Computed values

DFT-r2SCAN gives KBeScSe3 (Cmcm) a formation energy per atom of -1.56 eV atom⁻¹.
DFT-r2SCAN gives Ag3VF8 (C222) a formation energy per atom of -2.01 eV atom⁻¹.